Task: estimate the r²SCAN on HSE06 geometries result for the O-Si pair (O_N–Si_Al) in 2H-AlN (charge +1, spin 1/2, about Cs symmetry, nucleus: Al with 4 N at 1.87 to 1.90 Å, 6.38 Å from the atom with the most spin, mean of 2 alike) (remark: this charge is never the stable one; rough, as it's sensitive to the k-mesh; the isotropic part lacks core polarization).
Answer: isotropic ²⁷Al HFCC 6.44 MHz and ²⁷Al anisotropic hyperfine constant b (A∥ = a + 2b) -0.14 MHz